- the aqueous half-reaction [Ni(OH)(H2O)5]²⁺ + e⁻ ⇌ [Ni(OH)(H2O)5]⁺: LC-ωPBE-D3(BJ)/SMD//B3LYP-D4 with no outer waters and a literature proton hydration energy (remark: the same calculation in ωB97M-V/SMD missed its lab check; the method's mean absolute error on like measurements is 0.44 V; a ligand is largely a radical, so the oxidation state is only formal) standard half-cell reduction potential versus SHE 2.16 V
- O dangling bond (backed by one Si) near the interface of SiO2 on Si0.75Ge0.25(001) strained to Si, 5.3 Å into the amorphous SiO2 from interface 1, total charge 0, reaction: O-H + H′2 → O-H′ + HH′: RPBE (remark: one path at one site in one model; the reactants have a lower arrangement; the same calculation in HSE06 missed its lab check) energy of the initial state with respect to a lone neutral passivated site and a free H2 molecule 0.39 eV
- clean (110) surface of tungsten, H2O adsorbed on a full inhibitor layer of butylphosphonic acid (bound by BuPO3H2 → PC4H10O3* + ½ H2; 5.4 per nm²), 1.48 nm² of surface per supercell: r2SCAN+rVV10 difference in cell dipole moment, after minus before adsorption (positive if its positive end points outward) -0.04 e Å, ΔΦ_ads 0.04 eV, zero-point energy (ZPE) contribution to the adsorption energy 0.12 eV, harmonic adsorption entropy at 250 °C and 1 bar -176 J/(mol K)
- IGZO (P2/m, no. 10), zinc monovacancy (V_Zn), Ga and Zn ordered in rows, charge -1, spin 1/2, about Cs symmetry, nucleus: Zn with 4 O at 1.96 to 2.02 Å, 4.39 Å from the atom with the most spin: HSE06 (remark: this charge is never the stable one; the isotropic part lacks core polarization) ⁶⁷Zn Fermi contact parameter a -2.39 MHz, b(⁶⁷Zn) (hyperfine convention A∥ = a + 2b) 0.34 MHz
- a-InGaZnO (In:Ga:Zn = 1:3:6), H atom (neighbours Ga at 1.64 Å (which has 4 O), Zn at 1.92 Å (4 O); nearest O at 2.42 and 2.48 Å) at interstitial H (charge -1; as H on metal; nearest metals Ga at 1.6 Å, Zn at 1.9 Å, Ga at 2.5 Å, Zn at 3.2 Å and Zn at 3.5 Å): r²SCAN (remark: such values missed their lab check, which had only other elements; a learned potential made the glass; usually not the lowest form at this charge) ²H quadrupole coupling C_Q (eQV_zz/h) 0.048 MHz, electric-field-gradient (EFG) asymmetry η 0.73
- the gas-phase dissociative ionization e⁻ + Mo(CO)4(PMe3) → Mo(CO)3(PMe3) + CO⁺ + 2 e⁻: r2SCAN-D4//ωB97X-D3(BJ) (remark: not checked against measurements) Eth (thermochemical, 0 K) 15.65 eV
- OH-terminated disordered RuO2 layer on Ru(0001) at 3.8 OH/nm², modelling native ruthenium oxide, 1.57 nm² of surface per supercell: r2SCAN+rVV10 (remark: a structure isn't fully relaxed; one patch of a glass that a learned potential made; the reference surface relaxed to a lower form) surface work function 5.43 eV
- 5-atom Sn cluster on the bare, p(2×2)-reconstructed Si(100) surface with buckled dimers, lowest total energy among the structures sampled, no cluster-surface reaction: rev-vdW-DF2 (remark: the same calculation in r2SCAN+rVV10 missed its lab check; the program warned about an electronic state; the flat form isn't level) per-atom atomisation energy of the adsorbed cluster into gas-phase atoms, leaving the clean slab 3.71 eV